Simulation summary

crystal & space group & method & result \\
\hline
hexagonal CrN$_{2}$ & P6$_{3}$/mmc & Boltzmann equation in r2SCAN & off-diagonal share of the lattice thermal conductivity at 300 K from r2SCAN Boltzmann transport 0.05 %; lattice thermal conductivity anisotropy ratio κ$_{max}$/κ$_{min}$ at 300 K (BTE, r2SCAN) 1.23; lowest principal lattice thermal conductivity at 300 K from the phonon Boltzmann equation with r2SCAN force constants 165.84 W/(m K); ⟨Γ/ω⟩ (phonon BTE, r2SCAN, 300 K) 0.19 %; Tr(κ$_{L}$)/3 (r2SCAN, T = 300 K) 178.56 W/(m K) \\
LuScO3 & P63cm & AMSET (on r2SCAN's bands) & electron drift mobility in the photodiode 33.2 cm2/V·s; μ$_{p}$ in the photodiode 5.2 cm2/V·s \\
orthorhombic ordered Cs$_{0.75}$K$_{0.25}$S & Immm & r2SCAN+rVV10 & shear modulus 8 GPa; Young's modulus E 22 GPa \\
ilmenite ZnSnO$_{3}$ & - & r2SCAN+U & D$_{calc}$ 6.76 g/cm3; decomposition energy (negative if stable) 55 meV per atom \\